Calculated properties

Within MACE-MPA-0 (machine-learned potential), a neutral C vacancy in Mo3C2P [R32] (24-atom cell, from the pure elements) is found to have an E_form of 0.63 eV.
Neutral La on the Fe site in filled skutterudite LaFe4P12 (34-site supercell, all Δμ = 0 relative to the elemental phases) was studied in PBE (remark: doubtful: it includes the strain energy of another functional's geometry), where its E_form equals 5.76 eV.
Neutral interstitial N in Ni3In2S2 shandite (28-site supercell, all Δμ = 0 relative to the elemental phases) was studied in PBE, where its E_form equals 2.75 eV.
Within MACE-MPA-0 (machine-learned potential), a neutral vacancy on the Al sublattice (site 2 of 3) in IrCoCu2Al4 [No. 35] (32-site supercell, all Δμ = 0 relative to the elemental phases) is found to have an E_form of 2.56 eV.